{"formula": "ferroelectric o-phase (Pca21) HfO2 (001) layer between two grounded Cr (110) contacts", "case": "8 cation planes thick, bcc Cr strained to fit the film, abrupt single-domain model, polarization counted from cubic fluorite, at the interface that the polarization points toward", "xc": "r2SCAN+rVV10", "remark": "not checked against measurements; the electrode is strained by up to 5.4%", "surface density of contacts between the film's O and the electrode's Cr [per nm²]": 15.3, "min. contact length (film O to electrode Cr) [angstrom]": 1.97, "⟨d⟩ of O(film)–Cr(electrode) contacts [angstrom]": 2.11, "surface density of contacts between the film's Hf and the electrode's Cr [per nm²]": 30.6, "min. contact length (film Hf to electrode Cr) [angstrom]": 2.64, "⟨d⟩ of Hf(film)–Cr(electrode) contacts [angstrom]": 3.04}